Computed values

## post-perovskite MgSiO3, (110) facet, 7.7 Å thick layer
HISS results
conduction band minimum below the vacuum level: 2.29 eV

## GaAlBAs3 (space group Cm), (010) facet, 5.6 Å thick layer
HLE17 results
conduction band minimum below the vacuum level: 5.50 eV

## CsVCl6 (space group F-43m), (110) facet, 10.6 Å thick layer
PBEsol results
conduction band minimum below the vacuum level: 6.17 eV

## UBi2O6 (space group P-3m1), (11-20) facet, 5.8 Å thick layer
HSEsol results
conduction band minimum below the vacuum level: 3.40 eV

## Sn2Se3 (space group R-3c), (0001) surface, 13.0 Å film
HSEsol results
remark: doubtful: this k-mesh is coarse for a metal
conduction band minimum below the vacuum level: 4.63 eV

## ScSH (space group P-6m2), (11-20) facet, 3.5 Å thick layer
r2SCAN+D3(BJ)-ATM results
conduction band minimum below the vacuum level: 5.60 eV

## Sc2SbBi (space group Pbcm), (010) facet, 3.6 Å thick layer
r2SCAN+SOC results
conduction band minimum below the vacuum level: 4.66 eV

## CsH2I (space group Pmmn), (010) surface, 11.1 Å film
PBEsol results
conduction band minimum below the vacuum level: 1.12 eV

## SrYSe2F (space group P4/nmm), (100) facet, 8.1 Å thick layer
HISS results
conduction band minimum below the vacuum level: 3.58 eV

## Ca3Ag2F8 (space group P2/m), (001) facet, 9.6 Å thick layer
PBEsol results
conduction band minimum below the vacuum level: 3.62 eV

## TiRhAs (space group F-43m), (110) facet, 8.2 Å thick layer
PBEsol results
conduction band minimum below the vacuum level: 4.09 eV

## CaLaAsSe (space group R3m), (11-20) facet, 12.8 Å thick layer
optB88-vdW results
conduction band minimum below the vacuum level: 3.25 eV